Simulation summary

WTi3Mo2C6 (C2/m), (110) surface, 8.6 Å film
functional: r²SCAN+SOC
E_vac − E_F: 3.91 eV

(10-10)-oriented Mg3La3Pd2In surface (P-62m), thickness t = 6.5 Å
functional: r²SCAN
E_vac − E_F: 2.66 eV

(100)-oriented CaZn2Sn2 surface (I4/mmm), thickness t = 9.0 Å
functional: OFR2
E_vac − E_F: 3.86 eV

(11-20)-oriented Nb4B2SnS surface (P-6m2), thickness t = 6.6 Å
functional: r²SCAN
E_vac − E_F: 4.07 eV

(110)-oriented Sc2RuCo surface (Fm-3m), thickness t = 11.0 Å
functional: GGA-PBEsol
E_vac − E_F: 4.04 eV

MnPt3O8, Sb_Pt in a sheet, substitution level 1/9
functional: GGA-PBEsol
E_vac − E_F: 5.92 eV

(001)-oriented VSnS4 surface (P2_1/c), thickness t = 9.3 Å
functional: HSE12
remark: doubtful: this k-mesh is coarse for a metal
E_vac − E_F: 4.78 eV

(101)-oriented CaSc2In3 surface (P4/mmm), thickness t = 13.6 Å
functional: HSE
E_vac − E_F: 3.50 eV

(11-20)-oriented Nb4C2SiGe surface (P-6m2), thickness t = 6.4 Å
functional: r²SCAN
E_vac − E_F: 3.99 eV

(001)-oriented Ca3RhSn3 surface (C2/m), thickness t = 14.2 Å
functional: rVV10
E_vac − E_F: 3.77 eV

(001)-oriented PtSbAs surface (P2_13), thickness t = 9.3 Å
functional: GGA-PBEsol
E_vac − E_F: 4.94 eV

(110)-oriented Hf2TaIr surface (P4/mmm), thickness t = 4.6 Å
functional: HSEsol
E_vac − E_F: 4.15 eV

(10-10)-oriented Ti3Ni3GeSi2 surface (P-62m), thickness t = 5.3 Å
functional: HSEsol
E_vac − E_F: 3.54 eV

(110)-oriented ZrNi5Al4 surface (P4/mmm), thickness t = 6.1 Å
functional: N12
E_vac − E_F: 4.11 eV

Sc4Pd2Ag (R-3m), (0001) surface, 22.2 Å film
functional: MGGAC
E_vac − E_F: 2.77 eV

NbPd (C2/m), (100) surface, 13.6 Å film
functional: r²SCAN+SOC
E_vac − E_F: 4.32 eV

Ti4Pd4Zn (I4/mmm), (001) surface, 5.7 Å film
functional: GGA-PBEsol
E_vac − E_F: 4.11 eV

CoNi3 (P4/mmm), (110) surface, 3.5 Å film
functional: vdW-DF2
E_vac − E_F: 4.64 eV

(311)-oriented Ag surface (Fm-3m), thickness t = 4.9 Å
functional: TM
E_vac − E_F: 4.22 eV
expt.: Ag (fcc, Fm-3m): work function = 4.3 eV

(11-20)-oriented Mg7In2 surface (P-31m), thickness t = 8.3 Å
functional: r²SCAN
remark: doubtful: the cells may differ in a second way, such as a distortion that only some of them made, so their differences needn't come from the stated change
E_vac − E_F: 3.62 eV

RuPtP, (110)-oriented slab, thickness ≈ 8 Å, Ni substituted for the outermost Pt
functional: vdW-DF-cx
E_vac − E_F: 4.82 eV

(10-10)-oriented Mg4Pd2Ag3 surface (P-3m1), thickness t = 15.6 Å
functional: AM05
E_vac − E_F: 3.69 eV

MnNi3Ga, (110)-oriented slab, thickness t ≈ 8 Å (ordered-cell indices), Pd substitution at the outermost Ni sites
functional: HSE
remark: doubtful
E_vac − E_F: 4.37 eV

NbMo, (110)-oriented slab, thickness ≈ 9 Å, Ta substituted for the outermost Nb
functional: GGA-PBEsol
E_vac − E_F: 4.65 eV